Calculated properties

C8H10Br3Cu2NO2 in P-1
functional: r²SCAN+rVV10
gap slope with pressure: 64.3 meV/GPa
theoretical gap slope with log volume: -1.01 eV
theoretical least direct gap slope with log volume: -1.28 eV
hydrostatic bulk modulus: 15.7 GPa